Crystal	Space group	Theory	Photon energy at which the direct absorption coefficient reaches 1 μm⁻¹ [eV]	Calculated offset of the absorption onset above the band gap [eV]	Photon energy at which the direct absorption coefficient reaches 10 μm⁻¹ [eV]	α at 589 nm (direct transitions only) [per μm]	Photovoltaic efficiency limit of a 0.5 μm film from direct optical transitions [%]
Ba2 O8 P2 Sr1	R-3m, rhombohedral	r2SCAN shifted to the HSE06 gap	7.56	0.39	7.72	0.00	0.0
Bi1 I1 Na2 O6	P2$_{1}$/c, monoclinic	r2SCAN shifted to the HSE06 gap	3.48	0.65	3.59	0.00	1.1
K1 Li1 O4 W1	Cc, monoclinic	r2SCAN shifted to the HSE06 gap	6.82	0.15	6.87	0.00	0.0
Ga1 S1	C2/m, monoclinic	r2SCAN+rVV10 shifted to the HSE06 gap	2.90	0.16	3.74	0.00	5.5
Cl6 Cr1 Hg1 K1	P-31c, trigonal	r2SCAN+U+rVV10 shifted to the HSE06 gap	3.98	0.05	4.60	0.00	0.0
B3 In1 O6	Ibam, orthorhombic	r2SCAN shifted to the HSE06 gap	5.18	0.89	6.04	0.00	0.0
La4 O7 Se3 Si2	I4$_{1}$/amd, tetragonal	r2SCAN shifted to the HSE06 gap	3.44	0.11	3.98	0.00	1.4
SbSCl9	R-3m	r2SCAN+rVV10 shifted to the HSE06 gap	3.20	0.16	3.96	0.00	2.2
Ga4 O8 Ti1	C2/m, monoclinic	r2SCAN shifted to the HSE06 gap	4.55	0.29	5.27	0.00	0.0
F7 K1 Tl2	Cmmm, orthorhombic	r2SCAN shifted to the HSE06 gap	4.54	0.59	5.25	0.00	0.0
C2 Cs2 Eu1 O6	R-3m, rhombohedral	r2SCAN shifted to the HSE06 gap	3.14	0.20	4.24	0.00	3.0
MgAu2F12	P-4m2	r2SCAN+rVV10 shifted to the HSE06 gap	3.64	0.12	3.88	0.00	0.8
B1 C4 Li1 O8	Pnma, orthorhombic	r2SCAN shifted to the HSE06 gap	5.43	0.16	6.08	0.00	0.0
YSF	Pnma	r2SCAN shifted to the HSE06 gap	4.50	0.33	4.57	0.00	0.0
Au1 F6 Ti1	C2/m, monoclinic	r2SCAN+U+rVV10 shifted to the HSE06 gap	3.12	0.05	3.12	0.00	1.2
In1 P2 Rb2 S7	C2/m, monoclinic	r2SCAN+rVV10 shifted to the HSE06 gap	3.24	0.29	4.14	0.00	2.4
Al1 In1 S5 Sr2	Cmc2$_{1}$, orthorhombic	r2SCAN shifted to the HSE06 gap	3.14	0.12	3.75	0.00	3.2
C$_{9}$H$_{10}$	P2$_{1}$/c, monoclinic	r2SCAN+rVV10 shifted to the HSE06 gap	4.09	0.05	4.19	0.00	0.0
F1 H2 Na3	C2/c, monoclinic	r2SCAN shifted to the HSE06 gap	5.84	0.63	6.06	0.00	0.0
Cs2TlYCl6	P21/c	r2SCAN+rVV10 shifted to the HSE06 gap	5.35	0.09	5.51	0.00	0.0
LaPO4	Pnma	r2SCAN shifted to the HSE06 gap	6.91	0.22	7.16	0.00	0.0
C$_{6}$H$_{16}$N$_{4}$O$_{6}$	P2$_{1}$/c, monoclinic	r2SCAN+rVV10 shifted to the HSE06 gap	5.68	0.04	6.92	0.00	0.0
Lu1 O9 Ta3	P2$_{1}$/m, monoclinic	r2SCAN shifted to the HSE06 gap	5.12	0.15	5.29	0.00	0.0
Br3 Fr1 Zn1	C2/m, monoclinic	r2SCAN+rVV10 shifted to the HSE06 gap	4.95	0.11	5.71	0.00	0.0